| Crystal | Symmetry | System | Functional | Result |
|---|---|---|---|---|
| triclinic Ti53AgC27N27 | P1, No. 1 | - | r²SCAN | volume 9.8 A^3/atom |
| tetragonal Ag2CdSiTe4 | I-42m, No. 121 | - | HSE | calculated band-gap energy 1.07 eV |
| tetragonal SrIrAl4Si2 | P4/mmm, No. 123 | - | r²SCAN | G 60 GPa; Young modulus 150 GPa |
| triclinic Co8PdGe8Te7 | P1, No. 1 | - | r²SCAN | volume 17.5 A^3/atom |
| kesterite Cu2ZnGeS4 | I-4 | - | HSE06+D3 | magnetization M 0.00 μB/atom |
| monoclinic Bi2MgO4 | C2/m, No. 12 | - | HSE | calculated band-gap energy 3.18 eV |
| Y2PS | R-3m | - | RPA on RPBE's orbitals, for r²SCAN's lowest face | RPA surface energy 0.93 J/m^2 |
| rhombohedral Th4C3 | R-3m, No. 166 | NM calculation | r²SCAN+D4 | calculated density 11.10 g/cm3; DOS at the Fermi level 0.465 per eV per atom |
| tetragonal RbSn4O8 | I4/m, No. 87 | - | r²SCAN | compression modulus 115 GPa |
| AgCd2AlS4 | I-42m | - | GGA-PBEsol | compression modulus 67 GPa |
| rhombohedral Y2AuAl6Ge4 | R-3m, No. 166 | - | r²SCAN | volume 20.1 A^3/atom |
| orthorhombic Rb5YO4 | Pbca, No. 61 | - | HSE | calculated band-gap energy 3.18 eV |
| Y7NbV8O32 | I-4 | - | r²SCAN | largest site-resolved magnetic moment 0.66 μ_B; saturation magnetisation μ_0M_s 0.00 T; energetic preference for ferromagnetism over the lowest-lying alternative ordering -1 meV per magnetic atom |
| triclinic La36W5SbO72 | P-1, No. 2 | - | GGA-PBEsol | calculated density 6.69 g/cm3; energy relative to the most stable decomposition products 6 meV/atom; DOS at the Fermi level 0.23 per eV per atom |
| tetragonal VFe6Ge | P4/mmm, No. 123 | - | r²SCAN | formation energy per atom -0.07 eV/atom |
| monoclinic LiGeSbTe3 | Cm, No. 8 | - | r²SCAN+rVV10 | formation energy per atom -0.34 eV/atom |